Simulation summary

HfTi2MoN4 [P-3m1], neutral vacant nitrogen site (next to 3 Mo and 3 Ti), supercell size: 32 atoms
functional: r2SCAN
mean outward shift of the defect site's first shell of neighbours: 0.059 Å
largest shift of a host atom: 0.088 Å

La2PbI2 [P-3m1], ultrathin sheet, thickness of 3 layers
functional: HISS+SOC
calculated smallest direct gap: 0.693 eV